Computed values

ordered SnSe₀.₅Te₀.₅, two-dimensional (2D) nanosheet by DFT-LDA => computed band gap 0.34 eV
vysotskite (PdS) (space group P42/m), at 6 GPa by GGA-PBEsol (remark: doubtful: the gap is so narrow that the bands may be crossed or inverted) => computed band gap 0.04 eV [measured: PdS (P42/m) at ambient pressure: band gap 1.6 eV]
ordered WS₁.₂₅Se₀.₇₅ (space group Cm, #8), Cm atomic arrangement with 55% mixed pairs by HSE06@PBE => computed band gap 1.38 eV
ZnMnMgN₃ (space group Cc, #9) by GGA-PBEsol => computed band gap 0.00 eV